DFT results

Crystal & Symmetry & Case & Method & Remark & Result & measured \\
\hline
CsAl$_{5}$S$_{8}$ & C2/m & - & r2SCAN meta-GGA & - & E$_{f}$ -1.31 eV per atom & - \\
PuTl$_{3}$ & Pm$\bar{3}$m & +1.5% equibiaxial strain in (111) & r2SCAN meta-GGA & - & net magnetic moment μ 0.00 Bohr magnetons per atom & - \\
willemite-II trisilicon tetranitride & - & +1.5% equibiaxial strain in (001), other strain components zero & r2SCAN meta-GGA & doubtful & electron band mass 0.72 m_0 & Si3N4 (amorphous): electron mass 0.5 m_e (film, approximate value) \\
YTaN$_{2}$O & Pmc2$_{1}$ & 10 GPa & SOGGA & doubtful & hole eff. mass (directional harmonic avg.) 0.659 m_0 & - \\
MnPSiO & Pmc2$_{1}$ & - & GGA-PBEsol & - & average DOS within approximately ±0.2 eV of the Fermi level 0.331 states/eV per atom; near-E$_{F}$ spin polarization -39.14 %; highest spin magnetic moment among all atomic sites 3.355 Bohr magnetons & - \\
V7Mo & I4/mmm & - & vdW-DF-C09 & - & theoretical band gap 0.00 eV & - \\
Ga$_{5}$AlP$_{2}$Sb$_{4}$ & C2 & - & GGA-PBEsol & - & atomic volume 25.5 Å^3/atom & - \\
Au$_{2}$ZnSnS$_{4}$ & I$\bar{4}$2m & in the Ag$_{2}$ZnSnS$_{4}$ lattice & r2SCAN meta-GGA & - & reflectance R at λ = 589 nm 26.04 %; refractive index n (λ = 589 nm) 2.810; extinction coefficient at 589 nm 0.825; refractive index n (λ = 193 nm) 2.207; extinction coefficient at 193 nm 1.515 & - \\